Task: estimate the r²SCAN+rVV10 result for monolayer H-MoTe2 on a polar monolayer of CuGaP2Se6 (√3×√3 on 1×1 cells, rotated by 30°, the polar layer strained to fit, the polar layer's dipole away from H-MoTe2, which lies on its side without the Cu) (remark: not checked against measurements; the polarity is only the starting one, as the polar layer doesn't keep both).
Answer: valence band offset (H-MoTe2's edge minus the polar layer's) 0.005 eV, valence band edge of H-MoTe2 relative to the vacuum below the polar layer -5.013 eV, conduction band offset (H-MoTe2's edge minus the polar layer's) 0.312 eV and conduction band edge of H-MoTe2 relative to the vacuum below the polar layer -3.818 eV

Q: What does r²SCAN+rVV10 give for monolayer ZrSe2 on a polar monolayer of CuBiP2Se6 (√3×√3 on 1×1 cells, rotated by 30°, the polar layer strained to fit, the polar layer's dipole towards ZrSe2, which lies on its side with the Cu) (remark: not checked against measurements)?
A: The valence band offset (ZrSe2 VBM minus polar-layer VBM) is -0.209 eV, the E_VBM(ZrSe2) − E_vac(below the polar layer) is -6.200 eV, the conduction band edge difference (ZrSe2 minus polar layer) is -1.013 eV and the conduction-band minimum (CBM) energy of ZrSe2, with the vacuum level below the polar layer set to zero is -5.352 eV.

Task: estimate the rev-vdW-DF2 result for the 2D heterojunction of monolayer SnS2 and polar α-In2Se3-structured monolayer Al2Se3 (1×1 on 1×1 unit cells, mismatch taken up by the polar layer, its dipole directed away from SnS2, which is on the side with sixfold coordination) (remark: not checked against measurements).
Answer: valence band offset (SnS2 VBM minus polar-layer VBM) -0.427 eV, E_VBM(SnS2) − E_vac(below the polar layer) -5.054 eV, conduction band edge difference (SnS2 minus polar layer) -0.459 eV and conduction-band minimum (CBM) energy of SnS2, with the vacuum level below the polar layer set to zero -3.550 eV